Computed values

- Si(100)-(2×1), with one F on each dimer atom, etch step (*Si)SiF3 + *Si-F → *Si + *Si + SiF4(g) (SiF4 leaving, with a neighbour's F; once the site has reacted with 2 F2), 1.18 nm² cell: HSE06-D3(BJ)//r2SCAN+rVV10 (remark: r2SCAN+rVV10 missed its lab check on desorption) reaction energy (to the separated products) 0.80 eV, desorption energy of the gaseous product 0.39 eV